{"compound": "P-3m1 Sb2Te(0001)/Fm-3m MgO(100) interface", "method": "r2SCAN+rVV10 with HSE06 band edges", "remark": "this method failed a lab check: a barrier's change between two metals on one substrate", "electron barrier [eV]": 4.61, "hole barrier [eV]": 2.09}
{"compound": "TaPd3 contact on CdZnTe2(110)", "method": "r2SCAN", "interface energy [J/m²]": 0.65}
{"compound": "Pt in the Ag matrix", "method": "r2SCAN", "slope of the stacking-fault energy [mJ/m² per at.%]": 1.562, "stacking-fault energy of the pure metal [mJ/m²]": 18.212, "volume added per dissolved atom [Å³]": -2.991}
{"compound": "R-3m KHoS2(0001) on Cmcm BaZnOS(011)", "method": "r2SCAN+rVV10 with HSE06 band edges", "remark": "4f levels left out", "valence offset (film less substrate) [eV]": 0.47, "conduction offset (film less substrate) [eV]": 0.27}
{"compound": "1L-InSe/Ru(10-10)", "method": "r2SCAN+rVV10 with HSE06 band edges", "remark": "the sheet didn't stay whole; this method failed a lab check: a barrier's change between two contacts, against spectra", "electron barrier [eV]": 1.066, "hole barrier [eV]": 1.346}
{"compound": "Cmcm InI(111) on I41/amd HfSiO4(101)", "method": "r2SCAN+rVV10", "work of separation [J/m²]": 0.98, "shortest distance across [Å]": 2.33, "interface dipole [eV]": 0.93}
{"compound": "crystalline Ni3Tc/HfO2 gate stack", "method": "r2SCAN", "remark": "a learned potential made the glass; this method failed its lab check", "effective work function [eV]": 4.498}
{"compound": "Nb2CS2 (1T polytype, 2 layers)", "method": "r2SCAN+rVV10", "remark": "this method failed a lab check: work of separation", "work of separation [J/m²]": 0.394}
{"compound": "Pb(001)/Al2O3(11−20) (corundum structure) interface", "method": "r2SCAN+rVV10", "remark": "this method failed a lab check: a work of adhesion's change between two substrates", "work of separation [J/m²]": 0.45, "work of adhesion (at most twice the metal's surface energy) [J/m²]": 0.45, "contact angle [degrees]": 92, "measured": "Pb on Al2O3 (α): work of adhesion 0.19 J/m² ((0001) face, liquid metal, in Ar + H2, sessile drop contact angle)"}
{"compound": "Pca2_1 ZrO2(110) with a Pnma GdGaO3(100) overlayer", "method": "r2SCAN+rVV10", "work of separation [J/m²]": 2.46, "shortest distance across [Å]": 2.02, "interface dipole [eV]": 0.97}
{"compound": "1L-antimonene/Ta(110)", "method": "r2SCAN+rVV10", "unrelaxed work of separation [J/m²]": 1.715, "spacing [Å]": 2.528, "work function of the contact [eV]": 4.942, "change of vacuum level on adding the sheet [eV]": -0.620}
{"compound": "Pmc21 AlGaN2(010) [wurtzite (10-10)] on C2/c LiTa3O8(010)", "method": "r2SCAN+rVV10 with HSE06 band edges", "valence offset (film less substrate) [eV]": 2.20, "conduction offset (film less substrate) [eV]": 1.68}
{"compound": "P-3m1 PtTe2(0001) on I-4 Ti3Ge(110)", "method": "r2SCAN+rVV10", "work of separation [J/m²]": 1.68, "shortest distance across [Å]": 2.64, "contact potential [eV]": 0.74}
{"compound": "Cmce P(010) with an I-42d ZnSiAs2(110) overlayer", "method": "r2SCAN+rVV10", "work of separation [J/m²]": 0.28, "shortest distance across [Å]": 3.28, "interface dipole [eV]": -0.01}
{"compound": "Ni(111) on GaPO4(01−12) (berlinite structure)", "method": "r2SCAN+rVV10", "remark": "this method failed a lab check: a work of adhesion's change between two substrates", "work of separation [J/m²]": 0.98, "work of adhesion (at most twice the metal's surface energy) [J/m²]": 0.98, "contact angle [degrees]": 127}
{"compound": "Bi in place of Si at the interface of NiSi(001) on Si(001)", "system": "1.12×10¹⁴ per cm²", "method": "r2SCAN", "remark": "a lone dopant may differ; an idealized interface; this method failed its lab check", "electron barrier [eV]": 0.57, "hole barrier [eV]": 0.21}
{"compound": "Fm-3m MgSe(100) with a Pm-3m ZrRh3(100) overlayer", "method": "r2SCAN+rVV10", "remark": "this method failed a lab check: work of separation", "work of separation [J/m²]": 2.18}
{"compound": "I-42d SiO2(110) with a Pbca HfO2(001) overlayer", "method": "r2SCAN+rVV10", "shortest distance across [Å]": 1.65}
{"compound": "Pt(111) on Ti-ended Ti5Si3(0001) (Mn5Si3 structure)", "method": "r2SCAN+rVV10", "spacing [Å]": 1.09}
{"compound": "In contact on AlP(110)", "method": "r2SCAN", "interface energy [J/m²]": 0.53}
{"compound": "GaN/Hf0.7Ge0.3O2 interface", "method": "dielectric-dependent PBE0", "remark": "a learned potential made the glass", "theoretical insulator gap [eV]": 6.057}
{"compound": "P2/c InTaO4(110) with a Pnma Ni2Ge(001) overlayer", "method": "r2SCAN+rVV10", "shortest distance across [Å]": 1.98, "interface dipole [eV]": 0.23}
{"compound": "Cu2Sb contact on Si(001)", "method": "r2SCAN", "interface energy [J/m²]": 0.73}
{"compound": "TiSi on InAlP2(001)", "method": "r2SCAN with HSE06 band edges", "remark": "this method failed a lab check: a barrier's change between two contacts on one III–V crystal; this method failed a lab check: a barrier's change between two nitrides or other such compounds on Si or Ge", "electron barrier [eV]": 0.84, "hole barrier [eV]": 1.39}
{"compound": "GaN/Ga0.8Hf0.2O1.37N0.15 interface", "method": "r2SCAN with hybrid band edges", "remark": "a learned potential made the glass", "hole barrier [eV]": 0.749}
{"compound": "interface of Al0.875Ga0.125Sb with In0.1875Ga0.8125Sb grown on GaSb(001)", "method": "HSE06 + spin-orbit coupling", "electron barrier from the first layer into the second [eV]": -0.518, "hole barrier from the first layer into the second [eV]": -0.451, "theoretical first layer's gap [eV]": 1.394, "theoretical second layer's gap [eV]": 0.425}
{"compound": "PdSe2 on MoSe2", "method": "r2SCAN+rVV10 with HSE06 band edges", "remark": "this method failed a lab check: barrier for holes", "hole barrier from the lower sheet into the upper [eV]": 0.328}
{"compound": "In0.0625Al0.9375P/AlAs0.6875P0.3125 on GaAs(001)", "method": "HSE06 + spin-orbit coupling", "electron barrier from the first layer into the second [eV]": 0.223, "hole barrier from the first layer into the second [eV]": -0.213, "theoretical first layer's gap [eV]": 1.919, "theoretical second layer's gap [eV]": 1.930}
{"compound": "Fd-3m CoAl2O4(100) on I-42m Cu2ZnGeSe4(001)", "method": "r2SCAN+rVV10", "work of separation [J/m²]": 1.04, "shortest distance across [Å]": 1.89, "interface dipole [eV]": 1.20}
{"compound": "InP/AlAs on In0.8125Al0.1875P(001)", "method": "HSE06 + spin-orbit coupling", "electron barrier from the first layer into the second [eV]": 0.312, "hole barrier from the first layer into the second [eV]": 0.049, "theoretical first layer's gap [eV]": 1.405, "theoretical second layer's gap [eV]": 1.766}
{"compound": "P-4m2 InGaP2(112) [zincblende (110)]/P-4m2 InGaSb2(100) [zincblende (110)] heterojunction", "method": "r2SCAN+rVV10 with HSE06 band edges", "valence offset (film less substrate) [eV]": -0.67, "conduction offset (film less substrate) [eV]": 1.00}
{"compound": "largely disordered AlZn/Al2O3 gate stack, with 4.5 O/nm² at the interface", "method": "r2SCAN", "remark": "a learned potential made the glass; this method failed its lab check", "effective work function [eV]": 3.963}